Q: What does r2SCAN+rVV10//rev-vdW-DF2 give for Si$_{2}$H$_{6}$* + Cl* → SiH$_{3}$SiH$_{2}$* + HCl* at the Si-terminated (10-12) facet of NbSi$_{2}$ with 9.1 Cl per nm² already preadsorbed (1.53 nm² cell) (remark: the same calculation in rev-vdW-DF2 missed its lab check on clean surfaces' barriers; the surface itself rearranges; the layer rearranges into a lower form than its reference; an adsorbed state may be short-lived; it may split as it lands; the layer rearranges into a higher form than its reference, and a lower one may exist; the layer has a lower arrangement that the search missed; the barrier may be too high, as the path starts above the reactants' lowest state; the search may have missed a lower arrangement of the layer; may include a further rebuilding of the surface)?
A: The E$_{TS}$ − E$_{IS}$, with the reactants adsorbed separately as the initial state is 2.47 eV.

Task: estimate the r2SCAN+rVV10//rev-vdW-DF2 result for the reaction Ti(N(CH3)2)2Cl2* + H* → Ti(N(CH3)2)Cl2* + HN(CH3)2* on Al-terminated γ-TiAl(110) precovered with 6.6 H per nm² (1.37 nm² cell) (remark: the same calculation in rev-vdW-DF2 missed its lab check on clean surfaces' barriers; the energy of spin polarization is rev-vdW-DF2's; the layer rearranges into a lower form than its reference; the layer has a lower arrangement that the search missed; the barrier may be too low, as DFT didn't follow the whole path; DFT didn't follow the whole path; the slab's lower magnetic state isn't used).
Answer: E$_{TS}$ − E$_{IS}$, with the reactants adsorbed separately as the initial state 1.99 eV